First-principles data

We ran DFT (r2SCAN) on selenium-site antimony (Sb_Se) (site 2 of 2) in Mg2Cd2Se3Te [C2, monoclinic] (sublattice concentration 1/12) (remark: doubtful) and found that its net μ_spin per cell is 0.333 Bohr magnetons and its maximum local spin moment is 0.110 Bohr magnetons.

When the neutral scandium vacancy (V_Sc) in Sc2Ag3 [I4/mmm, tetragonal] (25-site supercell, μ_Sc at the Sc-rich limit) is calculated with DFT (r2SCAN), the formation energy E_f is 2.19 eV.

We ran DFT (PBEsol) on the (100) surface plane of AuSnAs [C2, monoclinic] (slab thickness = 6.7 Å) and found that its electron work function is 4.49 eV.

We ran DFT (r2SCAN) on barium-site cesium (Cs_Ba) in BaP10 [Cmc2_1, orthorhombic] (sublattice concentration 1/6) and found that its calculated largest energy gap near the Fermi level is 1.462 eV and its calculated HOMO-LUMO energy gap ΔE_HL is 0.000 eV.

We ran PET-OMat-S (machine-learned potential) on Mg substituting for V in CV2 [P-3m1] (1 in 18) and found that its energy of substitution is 2.27 eV.

When Mg4ZnSTe2Se2 [P1, triclinic] is calculated with DFT-LDA (remark: doubtful: it includes the strain energy of another functional's geometry), the Mg4ZnSSe4–Mg4ZnSTe4 mixing energy (P1 endmembers as reference) is 11.54 meV per atom.

When zinc-site gallium (Ga_Zn) in Ba2PtCuZn6 [R-3m, rhombohedral] (sublattice concentration 1/18) is calculated with DFT (PBEsol), the near-Fermi-level density of states (DOS, window half-width ≈ 0.4 eV) is 0.507 states/eV per atom.

We ran HISS+SOC on the (001) surface plane of LaScO3 [P2_1/m, monoclinic] (slab thickness = 12.8 Å) and found that its E_vac − E_CBM is 1.30 eV.

We ran BEEF-vdW on Cd3Ga2GeO8 [Cm, monoclinic] and found that its calculated largest energy gap near the Fermi level is 0.382 eV and its calculated HOMO-LUMO energy gap ΔE_HL is 0.382 eV.

We ran HSE12 on the (110) surface plane of Rb5Cl4I [C2/m, monoclinic] (slab thickness = 13.4 Å) and found that its IP is 6.30 eV.

When the (11-20) surface of La2ZnPtO6 [R-3] (5.7 Å film) is calculated with hybrid DFT (HSE06), the E_vac − E_CBM is 4.35 eV.

When the neutral aluminum vacancy (V_Al) (site 2 of 3) in GaAl3N4 [Cc, monoclinic] (32-atom supercell, elemental reference states) is calculated with DFT (PBEsol) (remark: doubtful: the cell isn't fully relaxed), the formation energy E_f is 9.21 eV.

We ran SevenNet-l3i5 (machine-learned potential) on Ag2In2SO3 [Pm, monoclinic] (remark: doubtful: the cell and its end members may not have kept one structure) and found that its AgInO2–AgInS2 mixing energy (R-3m endmembers as reference) is 72.86 meV per atom.

We ran PET-OMAD-S (machine-learned potential) on the (11-20) surface of In4PSb3 [R3m] (4.5 Å film) and found that its specific surface energy is 0.38 J/m².

When the (11-20) surface plane of Ti3VCN3 [R3m, rhombohedral] (slab thickness = 4.4 Å) is calculated with HSEsol, the electron work function is 3.49 eV.

We ran SOGGA on the neutral hydrogen vacancy (V_H) (12-fold site) in GdH3 [P-3c1, trigonal] (24-site supercell, μ_Gd at the Gd-rich limit) (remark: doubtful: it includes the strain energy of another functional's geometry) and found that its formation energy E_f is 0.09 eV.

When the (001) surface plane of Ca2RhN2 [I4/mmm, tetragonal] (slab thickness = 6.1 Å) is calculated with DFT (PBEsol), the specific surface energy is 0.88 J/m².

We ran WC on the (11-20) surface plane of B3P2As [P3m1, trigonal] (slab thickness = 9.8 Å) and found that its IP is 5.25 eV.

We ran PBEsol+DMFT on the (100) surface of Ca4FeO5 [I4/m] (7.3 Å film) and found that its largest long-lived d-shell local moment in the paramagnetic state is 3.863 Bohr magnetons and its largest unscreened (instantaneous) d-shell local moment is 3.882 Bohr magnetons.

When Hf3Mn2Ag [P4/mmm] is calculated with DFT (PBEsol), the cell volume per atom is 16.5 Å³ per atom.

When the neutral arsenic vacancy (V_As) (site 3 of 3) in Ga6PAs5 [C2, monoclinic] (36-atom supercell) is calculated with hybrid DFT (HSE06), the calculated largest energy gap near the Fermi level is 0.695 eV and the calculated HOMO-LUMO energy gap ΔE_HL is 0.000 eV.

When the neutral palladium vacancy (V_Pd) (site 6 of 7) in Pt2Pd13 [P-1, triclinic] (30-site supercell, μ_Pd at the Pd-rich limit) is calculated with DFT (PBEsol), the formation energy E_f is 1.38 eV.

When the (100) surface plane of Ba4AsBr5 [Immm, orthorhombic] (slab thickness = 9.7 Å) is calculated with r2SCAN+rVV10, the IP is 3.14 eV.

When Ag2CdGeS4 [I-42m] is calculated with hybrid DFT (HSE06), the cell volume per atom is 23.3 Å³ per atom.